Simulation summary

formula	case	theory	remark	result
V_Si near the nitrided SiO2/4H-SiC interface on the polar faces	3.8 Å into the 4H-SiC from interface 2, the C face, (000-1), of 4H-SiC against nitrided SiO2, at a site bonded to 4 C	HSE06	one site in one model	net magnetic moment (spin only) in charge state -4 0.00 μB; smallest C-C interatomic distance across the vacant site (charge state -4) 3.29 angstrom
V_O–2H complex near the interface of m-HfO2(001) on a-SiO2	0.7 Å from interface 1 in m-HfO2	HSE06	one site in one model	net magnetic moment (spin only) in charge state +1 1 μB; maximum Hirshfeld spin moment on a single atom (Hf), charge state +1 0.47 μB